crystal & space group & experiment & method & bandgap pressure coefficient α$_{P}$ [meV/GPa] & theoretical derivative of the band gap with respect to ln V [eV] & theoretical volume deformation potential of the minimum direct band gap [eV] & modulus of hydrostatic compression [GPa] \\
\hline
CaPdF$_{6}$ & P$\bar{3}$1c & - & r²SCAN & -0.4 & 0.01 & 0.01 & 24.6 \\
C$_{10}$H$_{10}$F$_{2}$O$_{4}$S$_{2}$ & P$\bar{1}$ & - & r²SCAN+rVV10 & -129 & 1.69 & 1.72 & 13.1 \\
Na$_{2}$HPO$_{4}$ (disodium hydrogen phosphate) & P2$_{1}$/c & - & r²SCAN & 114 & -5.50 & -5.34 & 48.3 \\
monoclinic gallium oxide & - & bulk modulus = 185 GPa (β, 298 K, Voigt average of measured single-crystal stiffnesses) & r²SCAN & 44.8 & -8.12 & -8.30 & 181 \\
Si3PH9 & P21/c & - & r²SCAN+rVV10 & -349 & 2.33 & 0.23 & 6.7 \\
AgInTeS & Cc & - & r²SCAN+rVV10 & 48.0 & -2.40 & -2.40 & 50.1 \\
K3CuH4 & Pmmn & - & r²SCAN & 38.3 & -0.76 & -0.92 & 19.8 \\
PtGeS3 & C2/m & - & r²SCAN+rVV10 & -63.0 & 1.51 & 1.51 & 23.9 \\